Computed values

Ca3Nd3Cu3AlO12 (No. 129) by HSE06 (remark: 4f levels left out) => computed band gap 2.44 eV
Sc2Ti2O7 (No. 12) by r2SCAN => volume 12.0 Å³/atom